Calculated properties

Task: estimate the r2SCAN+rVV10 result for the cesium copper iodide CsCu2I3 (I-4).
Answer: magnetization M 0.00 μ_B/atom

Q: What does HSE give for CsAl(CN2)2 (I4/mcm)?
A: The calculated direct gap E_g^dir is 4.88 eV.

Task: estimate the r²SCAN result for K2Mn3FeSb4 (Cmme).
Answer: largest local moment 4.11 Bohr magnetons, net magnetization 0.00 T, modulus of the electron spin polarization P(E_F) 0.0 % and min(E_non-FM) − E_FM -168.1 meV per magnetic atom

Task: estimate the r²SCAN result for MoSi2N4 (P63/mmc).
Answer: formation energy -1.10 eV per atom